formula & space group & system & functional & electronic density of states near the Fermi level (within about 0.2 eV) [states/eV per atom] \\
\hline
WNbS3Se & P3m1 & - & LDA & 0.468 \\
PbSi3 & P-4m2 & using the SnSi3 cell parameters & LDA & 0.061 \\